V2N [P-31m], O trapped at a vacancy of N, the lowest of the inequivalent N sites, O next to 6 V by DFT (r2SCAN) => Bader charge on O -1.40 e, V_Bader(O) 8.4 Å³
monoclinic ZrO2 [P21/c], Ge on Zr's site next to La on Zr's site, charge -1 by DFT (r2SCAN) => net atomic charge from Bader analysis for one O atom 4.3 Å from the center of the defect -1.36 e, net atomic charge from Bader analysis for one Zr atom 4.6 Å from the center of the defect 2.65 e
hydroxylated β-Ga2O3(010), with 5.8 terminal OH and 5.8 bridging OH per nm², surface O atom (bonded to 2 H and Ga; 0.1 Å below the adsorbate-free surface's top heavy atom) beside intact adsorbed MoF6, coverage 0.73 per nm² by r2SCAN on r2SCAN+rVV10 geometries (remark: at best metastable, as a reacted form is lower; a bond of the surface opens) => initial-state Bader charge of O (no core hole) -1.27 e, final-state Bader charge of O, including the core-hole charge -1.03 e
wurtzite zinc oxide, Ag–Mg defect pair (Ag_Zn–Mg_Zn), in the q = -1 charge state by DFT (r2SCAN) => net atomic charge from Bader analysis for one O atom 3.8 Å from the center of the defect -1.25 e, net atomic charge from Bader analysis for one Zn atom 4.0 Å from the center of the defect 1.27 e, net atomic charge from Bader analysis for one Zn atom 4.1 Å from the center of the defect 1.26 e, average net Bader charge of 2 zinc atoms at a distance of 4.6 Å from the defect centre 1.26 e, net atomic charge from Bader analysis for one O atom 4.6 Å from the center of the defect -1.28 e, average net Bader charge of 2 zinc atoms at a distance of 4.7 Å from the defect centre 1.27 e
hexagonal Ru (ruthenium) [No. 194], O in an interstitial site at the coherent twin boundary with (101̄1) twin plane by DFT (r2SCAN) => Bader charge on O at the most stable fault site -0.99 e, shortest interatomic distance from O at its lowest-energy position in the fault 1.919 Å, Bader charge of O far from the fault -0.98 e, O nearest-neighbour distance far from the fault plane 1.879 Å, V_rel (far from the fault) 11.0 Å³
clean hexagonal La₂O₃(0001), surface O atom (bonded to 4 La; 1.1 Å below the adsorbate-free surface's top heavy atom) beside reacted EtSH (split into C2H5S (on La) and H (on O)), 0.83 nm⁻² coverage by r2SCAN on r2SCAN+rVV10 geometries (remark: other products may be lower; a little less sure, as it converged slowly) => final-state Bader charge of O, including the core-hole charge -0.84 e
monoclinic hafnium oxide [No. 14], Mg–Mg defect pair (Mg_Hf–Mg_Hf), in the q = -2 charge state by DFT (r2SCAN) => net atomic charge from Bader analysis for one O atom 1.2 Å from the center of the defect -1.42 e, net atomic charge from Bader analysis for one O atom 1.9 Å from the center of the defect -0.73 e, net atomic charge from Bader analysis for one O atom 2.4 Å from the center of the defect -1.34 e, net atomic charge from Bader analysis for one O atom 2.7 Å from the center of the defect -1.38 e, net atomic charge from Bader analysis for one O atom 2.9 Å from the center of the defect -1.35 e, average net Bader charge of 2 oxygen atoms at a distance of 3.0 Å from the defect centre -1.35 e
Ge(100)-(2×1), with one OH and one H on each dimer, and every OH on the same side of the row, O atom (in O2; bonded to O, and to Ge of the surface; one of 2 alike) of reacted O3 (split into O (on Ge) and O2 (on Ge)), coverage 0.78 per nm² by r2SCAN on r2SCAN+rVV10 geometries (remark: other products may be lower) => initial-state Bader charge of O (no core hole) -0.64 e, full span of initial-state O 1s XPS shifts within the set of like atoms (highest − lowest) 0.13 eV
zircon-type ZrSiO₄, F–vacancy defect pair (F_O–V_Zr), charge -3, atom: O with 1 Si at 1.59 Å and 1 Zr at 2.06 Å, 2.2 Å from the defect by DFT (r2SCAN) => ground-state partial charge on oxygen from Bader analysis -1.44 e, Bader charge difference Δq of O (defective minus pristine crystal) 0.04 e
bixbyite In₂O₃ exposing an adsorbate-free (111) plane, surface O atom (bonded to 2 In, and to O of the adsorbate; 0.2 Å above the adsorbate-free surface's top heavy atom) beside adsorbed atomic O, 0.56 nm⁻² coverage by r2SCAN on r2SCAN+rVV10 geometries (remark: a bond of the surface opens) => initial-state Bader charge of O (no core hole) -0.71 e, final-state Bader charge of O, including the core-hole charge -0.42 e
α-cristobalite SiO2(101) with 4.9 single silanols per nm², surface O atom (bonded to Si, and to Bi of the adsorbate; 0.4 Å below the adsorbate-free surface's top heavy atom) beside the adsorbed product of the step O-BiCl2* + Sb(SiMe3)3 → O-BiCl(Sb(SiMe3)2)* + SiMe3Cl (earlier: BiCl3 binds at O-H and loses Cl as HCl), coverage 0.61 per nm² by r2SCAN on r2SCAN+rVV10 geometries (remark: the product may have lower forms; less sure, as electrons probably drifted into a level that the hole pulls down) => final-state Bader charge of O, including the core-hole charge -0.85 e
amorphous Al2O3 between TiN(001) electrodes with 5.2 more O per nm², O atom (bonded to 1 Ti at 1.85 Å and 2 Al at 1.98 to 2.00 Å; bonded to the added Ti; 3.9 Å into the amorphous Al2O3 from the electrode's outer plane) at Ti on Al's site (2.2 Å into the amorphous Al2O3 from the electrode's outer plane) in a stack by DFT (r2SCAN) (remark: one small model of the interface; the stack has a lower, rebuilt form) => ground-state atoms-in-molecules (AIM) charge on O -1.40 e, increase in electron population on the core-hole atom from states within about 1 eV of the Fermi energy 0.00
sapphire (alumina), Ga–La defect pair (Ga_Al–La_Al), in the q = 0 charge state by DFT (r2SCAN) => partial charge q from Bader analysis of one O atom 3.9 Å away from the defect center, the higher in signed value of 2 types there -1.61 e, net atomic charge from Bader analysis for one Al atom 4.1 Å from the center of the defect 2.52 e, net atomic charge from Bader analysis for one Al atom 4.3 Å from the center of the defect 2.52 e, net atomic charge from Bader analysis for one O atom 4.3 Å from the center of the defect -1.67 e
bare GaAs(110), O atom (bonded to Ru) of intact adsorbed RuO4, coverage 0.74 per nm² by r2SCAN on r2SCAN+rVV10 geometries (remark: partly dissociated, with a bond stretched by over 18%; a bond of the surface opens; less sure, as electrons probably drifted into a level that the hole pulls down) => final-state Bader charge of O, including the core-hole charge -0.40 e, Bader electrons gained by the adsorbate upon core-hole creation (overestimates the charge transfer) 0.75
ordered Hf₀.₅Zr₀.₅O₂ [No. 7], Sr–vacancy defect pair (Sr_Hf–V_O), polar orthorhombic phase, Hf and Zr in alternate (001) planes, charge 0, on the O site with 2 Hf at 2.04 to 2.13 Å and 1 Zr at 2.17 Å, atom: O with 2 Zr at 2.09 to 2.21 Å, 1 Hf at 2.12 Å and 1 Sr at 2.51 Å, 2.5 Å from the defect by DFT (r2SCAN) => ground-state partial charge on oxygen from Bader analysis -1.34 e, Bader charge difference Δq of O (defective minus pristine crystal) 0.00 e
clean Cu₂O(111), O atom (bonded to C, and to Cu of the surface) of intact adsorbed HCOOH, 0.81 nm⁻² coverage by r2SCAN on r2SCAN+rVV10 geometries (remark: another termination may be more stable; the surface is metastable, as it has a lower form; partly dissociated, with a bond stretched by over 18%; includes a rearrangement of the slab) => initial-state Bader charge of O (no core hole) -1.21 e, final-state Bader charge of O, including the core-hole charge -0.71 e, Bader electrons gained by the adsorbate upon core-hole creation (overestimates the charge transfer) 0.24
bare θ-TaN(0001), ending in Ta, O atom (bonded to 3 Ta of the surface; one of 4 alike) of reacted RuO4 (split into Ru (on Ta) and 4 × O (on Ta)), 1.12 nm⁻² coverage by r2SCAN on r2SCAN+rVV10 geometries (remark: the surface is metastable, as it has a lower form; other products may be lower) => initial-state Bader charge of O (no core hole) -1.18 e, final-state Bader charge of O, including the core-hole charge -0.77 e, Bader electrons gained by the adsorbate upon core-hole creation (overestimates the charge transfer) 0.61, full span of initial-state O 1s XPS shifts within the set of like atoms (highest − lowest) 0.05 eV
adsorbate-free Ni(111), O atom (in C5MoO5; bonded to C; one of 2 alike) of reacted Mo(CO)6 (split into C5MoO5 (on Ni) and CO (on Ni)), 1.20 nm⁻² coverage by r2SCAN on r2SCAN+rVV10 geometries (remark: other products may be lower; a charge-transfer final state, so the main line may lie higher) => final-state Bader charge of O, including the core-hole charge -0.72 e, Bader electrons gained by the adsorbate upon core-hole creation (overestimates the charge transfer) 0.90
hydroxylated rutile SnO2(110), with 4.7 terminal OH and 4.7 bridging OH per nm², O atom (in CH3O3S; bonded to S, and to Sn of the surface) of the adsorbed product of the step OH* + MeSO3H → O3SMe* + H2O, coverage 0.78 per nm² by r2SCAN on r2SCAN+rVV10 geometries (remark: the product may have lower forms) => initial-state Bader charge of O (no core hole) -1.37 e, final-state Bader charge of O, including the core-hole charge -0.79 e, Bader electrons gained by the adsorbate upon core-hole creation (overestimates the charge transfer) 0.18
amorphous InGaZnO4 with 6.9 OH per nm², surface O atom (bonded to Ga and In, and to Ta of the adsorbate; 0.4 Å below the adsorbate-free surface's top heavy atom) beside the adsorbed product of the step O-Ta(NtBu)(NEt2)2* + H2O → O-Ta(NtBu)(NEt2)(OH)* + HNEt2 (earlier: Ta(NtBu)(NEt2)3 binds at O-H and loses NEt2 as HNEt2), coverage 0.86 per nm² by r2SCAN on r2SCAN+rVV10 geometries (remark: one small patch, and a learned potential made the glass; the surface is metastable, as it has a lower form; the product may have lower forms) => initial-state Bader charge of O (no core hole) -1.25 e, final-state Bader charge of O, including the core-hole charge -0.78 e
3C-gallium phosphide, Mg–O defect pair (Mg_Ga–O_P), charge -2, atom: O with 2 Ga at 1.90 Å and 1 Mg at 1.98 Å, part of the defect by DFT (r2SCAN) => ground-state partial charge on oxygen from Bader analysis -1.29 e
hexagonal NbN (niobium nitride) [No. 187], interstitial O diffusion, at the highest-energy transition state for diffusion along [001], O coordinated by 3 N and 6 Nb by DFT (r2SCAN) => Bader charge on O -1.24 e, V_Bader(O) 7.5 Å³
hydroxylated anatase TiO2(001), with 4.7 terminal OH per nm², O atom (in C12H21O2Ti; bonded to C and Ti; accepting an H bond from O; one of 2 alike) of the adsorbed product of the step O-H* + Ti(C5Me5)(OMe)3 → O-Ti(C5Me5)(OMe)2* + MeOH, coverage 0.78 per nm² by r2SCAN on r2SCAN+rVV10 geometries (remark: the real surface's full reconstruction is left out; the product may have lower forms) => initial-state Bader charge of O (no core hole) -1.14 e, final-state Bader charge of O, including the core-hole charge -0.70 e, Bader electrons gained by the adsorbate upon core-hole creation (overestimates the charge transfer) 0.13, full span of initial-state O 1s XPS shifts within the set of like atoms (highest − lowest) 0.31 eV
hexagonal SiC (silicon carbide) [No. 186], oxygen occupying the carbon site at a triple Shockley fault with (5,3) stacking on the (0001) plane, 4H polytype, Zhdanov notation read towards the Si face, charge state 0 by r2SCAN (VASP) => Bader charge of O at the site nearest the fault plane -1.7 e, closest oxygen–silicon contact at the position nearest the plane of the fault 1.874 Å, off-center displacement of O at the site closest to the fault plane 0.28 Å, Bader charge of O far from the fault -1.7 e, distance from O to its nearest Si neighbor in the bulk-like region far from the fault 1.675 Å, off-center displacement of O far from the fault 0.71 Å
adsorbate-free Mo(110), O atom (bonded to C and Ti, and to Mo of the surface; one of 4 alike) of intact adsorbed Ti(OMe)4, 0.89 nm⁻² coverage by r2SCAN on r2SCAN+rVV10 geometries => initial-state Bader charge of O (no core hole) -1.21 e, final-state Bader charge of O, including the core-hole charge -0.76 e, Bader electrons gained by the adsorbate upon core-hole creation (overestimates the charge transfer) 0.61, full span of initial-state O 1s XPS shifts within the set of like atoms (highest − lowest) 0.08 eV
bixbyite scandium oxide, F–vacancy defect pair (F_O–V_O), charge -1, atom: O with 4 Sc at 2.03 to 2.12 Å, 4.6 Å from the defect by DFT (r2SCAN) (remark: leaves out electrons in basins with no nucleus) => ground-state partial charge on oxygen from Bader analysis -1.38 e, Bader charge difference Δq of O (defective minus pristine crystal) 0.00 e
Ta₂O₅ (amorphous, 4.7 surface OH per nm²), surface O atom (bonded to 2 Ta, and to Ta of the adsorbate; 1.9 Å below the adsorbate-free surface's top heavy atom) beside the adsorbed product of the step O-H* + O-Ta(NMe2)4* → (O)2Ta(NMe2)3* + HNMe2 (earlier: Ta(NMe2)5 binds at O-H and loses NMe2 as HNMe2), 0.79 nm⁻² coverage by r2SCAN on r2SCAN+rVV10 geometries (remark: one small patch, and a learned potential made the glass; the surface is metastable, as it has a lower form; the product may have lower forms) => initial-state Bader charge of O (no core hole) -1.26 e, final-state Bader charge of O, including the core-hole charge -0.78 e
cubic yttrium oxide, Si–H defect pair (Si_Y–Hᵢ), Y site (6 × O, 2.25–2.33 Å), q = +2 by DFT (r2SCAN) => net atomic charge from Bader analysis for one O atom 1.1 Å from the center of the defect -1.43 e, net atomic charge from Bader analysis for one O atom 2.0 Å from the center of the defect -1.59 e, average net Bader charge of 2 oxygen atoms at a distance of 2.3 Å from the defect centre -1.58 e, average net Bader charge of 2 yttrium atoms at a distance of 2.4 Å from the defect centre 2.21 e, net atomic charge from Bader analysis for one Y atom 2.6 Å from the center of the defect 2.22 e, net atomic charge from Bader analysis for one O atom 3.4 Å from the center of the defect -1.45 e
TiN(001)/a-ZrO₂/TiN(001) (+5.2 O/nm²), added O atom (bonded to 5 Ti at 2.10 to 2.22 Å; 2.3 Å into the electrode from the electrode's outer plane) at interstitial O (2.3 Å into the electrode from the electrode's outer plane) in a stack by DFT (r2SCAN) (remark: one small model of the interface; includes a wider rearrangement of the stack; atoms move off their sites) => ground-state atoms-in-molecules (AIM) charge on O -1.41 e